First-principles data

As-doped WS2 (10^19 cm⁻³) grown at 900 °C with an anion share of 0.1 by HSE06 defect energies in mass action (remark: an upper limit) → log10 of the compensating charge density in cm⁻³ 12
750 °C-grown Ge with 10^20.05/cm³ Ga doping by VASP (PBEsol with hybrid band edges) → log10 of the compensating charge density in cm⁻³ 12.85
4H-SiC, doped with 10^16.5 cm⁻³ Al, grown at 1200 °C with anion share 0.9 by VASP (PBEsol with hybrid band edges) (remark: an upper limit) → log10 of the compensating charge density in cm⁻³ 12
GeSi grown at 600 °C with 10% Si and Ga doping of 10^19.5 cm⁻³ by our DFT code (r²SCAN) (remark: an upper limit) → log10 of the compensating charge density in cm⁻³ 12
450 °C-grown Si with 10^18.7/cm³ B doping by VASP (PBEsol) (remark: an upper limit) → log10 of the compensating charge density in cm⁻³ 12
950 °C-grown Si with 10^19.1/cm³ Ga doping by HSE (25% exact exchange in Si, 33% in Ge) defect energies in mass action (remark: an upper limit) → log10 of the compensating charge density in cm⁻³ 12
zinc-doped GaAs containing 50 mol% GaSb, with a dopant concentration of 10^18.17 cm⁻³, after growth in 10^−1 bar of hydrogen at 430 °C and anion share 0.6 followed by annealing at 400 °C by HSE (33% exact exchange) defect energies in mass action (remark: an upper limit) → log10 of the compensating charge density in cm⁻³ 12
phosphorus-doped ZnTe containing 10 mol% CdTe, with a dopant concentration of 10^16.67 cm⁻³, grown at 700 °C and anion share 0.38 by our DFT code (r²SCAN) (remark: an upper limit) → log10 of the compensating charge density in cm⁻³ 12
Na-doped Cu2O (10^15 cm⁻³) grown at 675 °C with an anion share of 0.95 by VASP (PBEsol with hybrid band edges) → log10 of the compensating charge density in cm⁻³ 18.49
Zn-doped GaAs (10^16.8 cm⁻³) grown at 760 °C with an anion share of 0.5 by our DFT code (r²SCAN) (remark: an upper limit) → log10 of the compensating charge density in cm⁻³ 12
Ge, doped with 10^18.5 cm⁻³ B, grown at 700 °C by VASP (PBEsol with hybrid band edges) (remark: an upper limit) → log10 of the compensating charge density in cm⁻³ 12
GaSb with 40% AlSb, doped with 10^17.3 cm⁻³ Be, grown at 400 °C with anion share 0.65 and 10^−3 bar of hydrogen, annealed at 350 °C by VASP (PBEsol with hybrid band edges) (remark: an upper limit) → log10 of the compensating charge density in cm⁻³ 12